Computed values

low-cristobalite SiO₂(101) with 4.9 NH₂ per square nanometre, etch step (*O)3Si(NH2) + HF(g) + H2O(g) → (*O)2SiF(NH2) + *OH + H2O(g) (HF breaking the Si-O back bond, with H2O as the proton's relay), cell area 1.63 nm² by transition-state theory on rev-vdW-DF2//r2SCAN+rVV10 (remark: r2SCAN+rVV10 missed its lab check on barriers; a lower path may exist; the products lie above the transition state; the surface is metastable, as it has a lower form) => log10 of the rate constant of crossing the barrier in s⁻¹ (from the adsorbed state, 25 °C) -11.4, log10 of the rate constant of crossing the barrier in s⁻¹ (from the adsorbed state, 250 °C) -1.5, log10 of the rate constant of crossing the barrier in s⁻¹ (from the adsorbed state, 600 °C) 3.7